crystal	symmetry	case	method	E_vac − EF [eV]
VCr2Pt8	Immm	(001) surface, 11.5 Å film	vdW-DF2	5.28
Zr6VGa2	-	thin film exposing the (10-10) face, approximately 13 Å thick, indexed in the unit cell of the ordered structure	HISS	3.63
MnFe3Ni2(001) slab	C2/m	slab thickness = 5.2 Å	BLYP+SOC	4.28
RuCoCu2	P4/mmm	(110) surface, 8.8 Å film	LDA	5.02
HfNi2As2	P-3m1	(11-20) surface, 3.9 Å film	LDA	4.93
Pd3AuIn(100) slab	Cmcm	slab thickness = 6.9 Å	HSE06	4.81
α-CV2(001) slab	-	slab thickness = 12.5 Å	PBEsol	3.40
PtAuGa2(110) slab	Pmc2_1	slab thickness = 9.3 Å	PBEsol	4.33
CrZn4	-	(110) film, about 13 Å thick ({210} on the underlying cubic axes), with Ag for the outermost Zn	HSE06	4.13
Au3Cu2	-	(001) film, about 13 Å thick ({111} on the underlying tetragonal axes), with Pd for the outermost Au	PBEsol	4.77
MgZrAl	P-62m	(10-10) surface, 13.6 Å film	PBEsol	3.88
Y2ZnIn(110) slab	Fm-3m	slab thickness = 12.8 Å	WC	3.69